First-principles data

[r²SCAN] Zr3AlO in #63, +1.5% biaxial strain in the (001) plane, other dimensions held: density of states within about 0.2 eV of the Fermi level = 0.518 states/eV per atom, energy relative to the unstrained cell = 7.705 meV/atom, mean in-plane stress, positive in tension = 4.642 GPa
[PBE+U] NiZn3Mn8O16 in #115: formation energy = -1.89 eV per atom
[PBEsol] Na4GaI5 in C2/m: formation energy = -1.24 eV per atom
[HSE12s] Sc3Ti3P2As3Sb in #8, on the lattice of Y3Sc3P2As3Sb: calculated band gap = 0.00 eV
[PBEsol] Ta3Nb2CrC6 in #156, -4.5% uniaxial strain along [1-100], other dimensions held: magnetic moment = 0.11 μB per atom
[r²SCAN] La4RuNi3 in #25 (remark: doubtful: it relaxed to a cell whose proportions differ from the given one's by over 8%): bulk modulus = 56 GPa
[SOGGA11-X] PdS6Br2 in #2, -1% uniaxial strain along [001]: calculated band gap = 4.03 eV
[MS-PBEl] HfMoVTe6 in #156: density of states within about 0.2 eV of the Fermi level = 0.442 states/eV per atom, spin polarisation near the Fermi level = 32.65 %, largest spin moment on one atom = 1.614 μB
[MACE-MPA-0 (machine-learned potential)] Cd3MgS2Te2 in R3m: bulk modulus = 41 GPa
[HSE06@PBE] magnesium indium sulfide (MgIn2S4) in #186: calculated smallest direct gap = 1.506 eV
[PBEsol] Pb4CdS2Se3 in #160, at 2 GPa: volume = 25.2 Å³ per atom
[HSE06] GeH2Cl2 in #12: calculated smallest direct gap = 3.998 eV